First-principles data

DFT (r2SCAN) predicts that SrNi$_2$Ge [P6$_3$/mmc] (relaxed using the r2SCAN functional) has a ballistic conductance per area (across the (0001) plane) of 0.195 ×10¹⁵ S/m², a ballistic conductance per area (across the (10-10) plane) of 0.875 ×10¹⁵ S/m², a ballistic conductance per area (across the (11-20) plane) of 0.862 ×10¹⁵ S/m² and a ballistic conductance per area (across the (10-11) plane) of 0.831 ×10¹⁵ S/m². HSE06 on r²SCAN+rVV10 geometries predicts that an isolated slab of 6 cation layers cleaved from bulk Fm-3m fluorite CeO$_2$ parallel to (100) (H$_2$O coverage of 2 per 29 Å² on each side) (remark: not checked against measurements; sensitive to the arrangement of H; the k-mesh can miss a band edge) has an electron affinity (from the bulk band edge, mean of both faces) of 3.50 eV. transition-state theory on HSE06-D3(BJ)//r²SCAN+rVV10 predicts that the reaction SiCl2(g) + H* → SiHCl2* (insertion in a surface bond) at a surface Si atom on H-saturated 4H-SiC(11$\bar{2}$0) (1.07 nm² simulation cell) (remark: not checked against measurements) has a log10 of the rate of crossing the barrier in s⁻¹ (from the gas at 1 Torr, per free site, 1100 °C) of 1.1, a log10 of the rate of crossing the barrier in s⁻¹ (from the gas at 1 Torr, per free site, 1350 °C) of 1.2, a log10 of the rate of crossing the barrier in s⁻¹ (from the gas at 1 Torr, per free site, 1600 °C) of 1.3, a log10 of the rate constant of crossing the barrier in s⁻¹ (from the adsorbed state, 1100 °C) of 9.2, a log10 of the rate constant of crossing the barrier in s⁻¹ (from the adsorbed state, 1350 °C) of 9.6 and a log10 of the rate constant of crossing the barrier in s⁻¹ (from the adsorbed state, 1600 °C) of 9.9. r²SCAN+rVV10 gives a Si dangling bond (backed by three Si, a centre of the Pb family) near the interface of SiO$_2$/Si(110) (0.7 Å into the Si from interface 2, total charge 0, reaction: Si• + HF → Si-F + H) (remark: one path at one site in one model; the released atom ends up bonded, not free; an end point may not be fully relaxed; the path dips below its start; not checked against measurements) an energy of the initial state relative to the neutral dangling bond alone and HF in the gas of 0.11 eV. RPBE gives off-center H on Si's site in TiSi2 [Fddd] (with a the shortest axis and c the longest) (remark: not checked against measurements) a formation energy relative to that of H's most stable site (extreme Ti-rich limit, where a native defect costs no energy) of 0.85 eV, a formation energy relative to that of H's most stable site (extreme Si-rich limit, where a native defect costs no energy) of 2.53 eV and a formation energy relative to that of H's most stable site (chemical potentials midway between their two extremes) of 1.69 eV. scalar-relativistic r²SCAN gives the isolated neutral Y–Nb diatomic system (head-on approach along the lowest potential curve found, at the stated c.m. energy) (remark: not checked against measurements) a distance of closest approach (at 1 eV) of 1.853 Å, a distance of closest approach (at 3 eV) of 1.761 Å, a distance of closest approach (at 10 eV) of 1.605 Å, a distance of closest approach (at 30 eV) of 1.406 Å, a distance of closest approach (at 100 eV) of 1.149 Å and a distance of closest approach (at 300 eV) of 0.908 Å. PBE0-D3(BJ) predicts that the gas-phase reaction Zr(CH3O)(MeCp)2(CH3) → Zr(HCHO)(MeCp)2 + CH4 (remark: not checked against measurements) has a reaction enthalpy at 298 K of 81.4 kJ/mol and a reaction entropy at 298 K and 1 bar of 114 J/(mol K). r²SCAN+rVV10 predicts that the etch step (*O)3Si(CH3) + H2O(g) → (*O)2Si(CH3)(OH) + *OH (H2O breaking the Si-O back bond) on α-cristobalite SiO2(101) with 4.9 single silanols per nm² (1.63 nm² cell) has a highest occupied level of the slab (before the step, relative to vacuum) of -7.98 eV, a lowest unoccupied level of the slab (before the step, relative to vacuum) of -1.35 eV and a change in the cell's outward dipole (at the transition state, from the surface before the step) of -0.04 e Å. PBE0-D3(BJ)/SMD//B3LYP-D4 with no outer waters predicts that the aqueous conversion of [BiCl2(OH)(H2O)2] (distorted square pyramidal, singlet) to [BiCl2(OH)(H2O)] (seesaw, singlet) (balanced by liquid water) (remark: not checked against measurements) has a standard Gibbs energy change at 25 °C of -5.8 kJ/mol. r²SCAN+rVV10 gives one CO2 molecule in methyl-terminated OSG (SiCOH) with Me/Si ≈ 0.67 (Si$_{27}$C$_{18}$O$_{45}$H$_{54}$ cell) (solute at rest in its lowest-energy site in one amorphous cell, centred 2.53 Å from the nearest atom of the solute-free host, minimum solute–host separation r(O–H) = 2.45 Å) (remark: the glass is a bond-switching model) a harmonic wavenumber of the guest with the glass held still (7th highest mode) of 100 cm-1, a harmonic wavenumber of the guest with the glass held still (8th highest mode) of 80 cm-1 and a harmonic wavenumber of the guest with the glass held still (9th highest mode) of 60 cm-1. r²SCAN+rVV10 gives the reaction HfCl4 → HfCl3* + Cl* on hydroxylated m-ZrO$_2$($\bar{1}$11) surface (4.5 bridging OH/nm²) (1.33 nm² periodic slab model) (remark: an unconfirmed saddle; the saddle may be that of another motion) a Hf-O distance at the transition state (a bond that the reaction forms) of 2.11 Å, a Cl-Zr distance at the transition state (a bond that the reaction forms) of 2.49 Å, a Hf-Cl distance at the transition state (a bond that the reaction breaks) of 3.48 Å and a lower bound on the transition state's imaginary frequency of 38 cm-1. PBE0-D3(BJ) gives the gas-phase reaction HfCpF3 → HfCpF2 + F a Hf-F distance to the leaving ligand in the reactant of 1.905 Å, a total Wiberg-Mayer bond order to the leaving ligand of 0.83, a relaxed force constant of the bond that breaks of 397 N/m, a Bader charge on the leaving ligand in the reactant of -0.72 e and an electronic dissociation energy to unrelaxed fragments of 669 kJ/mol. rev-vdW-DF2 predicts that *Ru(C$_2$H$_5$)Cl$_3$ → *Ru(C$_2$H$_4$)Cl$_3$ + *H over Ru(0001) has a C-H distance in the transition state (breaking bond) of 1.58 Å, a magnitude of the transition state's imaginary frequency (rigid slab) of 916 cm-1, a net Bader charge on the adsorbate in the transition state of -1.15 e and a zero-point correction to the forward barrier of -0.19 eV. rev-vdW-DF2//r²SCAN+rVV10 gives NH$_3$ on GaN(0001) carrying F at a 3:4 ratio to the top Ga atoms (molecular adsorbate, areal density 0.95 nm⁻²) (remark: not checked against measurements; the slab has an unscreened polarization field; a bond of the surface opens) an adsorption energy (negative if bound) of -2.34 eV. PBEsol + Landauer transport predicts that the Ti impurity in a Σ7 [$\bar{1}$11](321) symmetric tilt boundary of BCC Mo (dopant on Mo site, 5.38 dopant atoms/nm²) (remark: the same calculation in r2SCAN missed its lab check on pure metals' clean boundaries; the solute hardly binds there; the solute's site lies off the boundary plane; the solute changed the boundary's structure; may not be converged) has a specific resistance added to the clean boundary's of 0.137 fΩ m², a specific resistance of 0.875 fΩ m², a mean electron reflection probability of 51.9 % and a Landauer conductance per area of 0.5929 ×10¹⁵ S/m². r²SCAN-D4/SMD//B3LYP-D4 gives the aqueous cleavage of the Si-O bond of Si(CH3)(OH)2-OSiH3 (a cluster model of a low-k organosilicate) by water (helped by NH3) (3 further explicit waters, etchant at 1 mol/L, associative path) (remark: this method missed its lab check) a Gibbs energy of the reactant complex relative to the separated reactants (25 °C) of 6.0 kJ/mol, a Gibbs energy of the first transition state relative to the separated reactants (Si-O forms and H transfer, 25 °C) of 50.6 kJ/mol, a Gibbs energy of the intermediate relative to the separated reactants (adduct, 25 °C) of 53.7 kJ/mol, a Gibbs energy of the second transition state relative to the separated reactants (Si-O breaks, 25 °C) of 62.7 kJ/mol and a Gibbs energy of the product complex relative to the separated reactants (25 °C) of 9.7 kJ/mol. binary-encounter-Bethe (BEB) theory on Hartree-Fock orbitals with an ωB97M-V threshold predicts that gaseous SiF2I (name: difluoroiodosilyl radical) (remark: not checked against measurements) has a total electron-impact ionization cross section at 10 eV of 0.0884 Å², a total electron-impact ionization cross section at 12 eV of 0.601 Å², a total electron-impact ionization cross section at 15 eV of 1.83 Å², a total electron-impact ionization cross section at 20 eV of 3.64 Å², a total electron-impact ionization cross section at 30 eV of 6.38 Å² and a total electron-impact ionization cross section at 50 eV of 8.51 Å². r²SCAN+rVV10 predicts that the band of the rock of NH2 bonded to Si (the lower in wavenumber of 2 such; 4 modes per cell) on a-Si$_3$N$_4$ surface model with NH$_2$ and NH terminations (areal densities of 4.3 and 4.3 nm⁻², respectively) (slab model with a cell area of 1.2 nm²) (remark: such values missed their lab check in r2SCAN+rVV10; one small patch, and a learned potential made the glass) has a harmonic wavenumber of the band's lowest mode of 862 cm-1, a harmonic wavenumber of the band's highest mode of 891 cm-1, a harmonic wavenumber (as seen by a field normal to the surface) of 867 cm-1 and a harmonic wavenumber (as seen by a field parallel to the surface) of 875 cm-1. r²SCAN+rVV10 gives Cr on Ge's site in alpha-GeTe [R3m] a Bader charge of the Cr atom (defect charge +1) of 1.02 e, a Bader charge of the Cr atom (defect charge 0) of 0.93 e and a Bader charge of the Cr atom (defect charge -1) of 0.80 e. optB86b-vdW on r²SCAN geometries predicts that vacancy-assisted silver migration in CuAl$_2$ [I4/mcm] (occupying the Al lattice site, associated with a missing Al atom) (remark: not checked against measurements) has a solute-vacancy binding energy (positive if they attract) of 0.36 eV. CCSD(T)//PBE0-D3(BJ) gives the gas-phase reaction GaH2I → GaH + HI (remark: not checked against measurements) a reaction enthalpy at 298 K of 185.9 kJ/mol. DFT-LDA gives rutile TiO2 with 2 Al for Ti and 1 O vacancy in 16 formula units (lowest arrangement found, (100) film at +2% biaxial strain, space group P1, the ideal rutile cell's axes, single domain at 0 K and fixed strain) (remark: the same calculation in r2SCAN+rVV10 missed its lab check; the rutile cell can't hold a distortion that may lower it; the cell is polar, so this may be a frozen ferroelectric's response; undoped rutile TiO2 comes out much too soft) a lowest principal static permittivity of 67.4, a middle principal static permittivity of 102 and a highest principal static permittivity of 165. hybrid DFT (HSE06) gives a sodium-for-gallium substitution in β-Ga$_2$O$_3$ [C2/m] (4i Wyckoff site, 6 O neighbours, mean distance 1.99 Å) (remark: a further charge may be stable) a highest stable charge of 3 e and a lowest stable charge of -2 e. DFT (r2SCAN) gives an O atom (bonded to 2 Ga and 1 Zn; 3.89 Å from the defect) at an O vacancy holding two H (charge 0; as two H on metals; the missing O was bonded to 3 Ga; nearest metals Ga at 1.6 Å, Ga at 2.0 Å, Ga at 2.1 Å, Ga at 3.5 Å and Ga at 3.5 Å) in a-Ga-Zn-O (cation ratio Ga:Zn = 5:1) (remark: such values missed their lab check; a learned potential made the glass) a quadrupole coupling C_Q of ¹⁷O of 4.97 MHz and a field-gradient asymmetry η of 0.20.